Compound; Case; Functional; Wiberg bond index of the Si–N bond to the leaving group; q_IAO(central Si) [e]; Intrinsic atomic orbital (IAO) charge of the departing nitrogen [e]
TS2 of Si-N scission by HF(aq) (silicon nitride modeled as the cluster Si(NH2)3-NH2); "4 further explicit waters, etchant at 1 mol/L, associative path; at this point: Si-N breaks"; ωB97M-V/SMD//B3LYP-D4; 0.13; 1.83; -0.84
fourth transition state in the aqueous cleavage of the Si-N bond of Si(NHSiH3)(NH2)2-NHSiH3 (a cluster model of silicon nitride) by HF with H3PO4; "3 further explicit waters, etchant at 1 mol/L, its parts already together, associative path; at this point: Si-N breaks"; ωB97M-V/SMD//B3LYP-D4; 0.12; 1.81; -1.00